WSSe, two-dimensional crystal by HSE06@PBE (remark: doubtful) → ionization potential 5.25 eV
Sc2LuYO6 (P-6m2, no. 187) by PBE (remark: doubtful) → directional harmonic mean hole mass ⟨1/mh*⟩⁻¹ 1.512 mₑ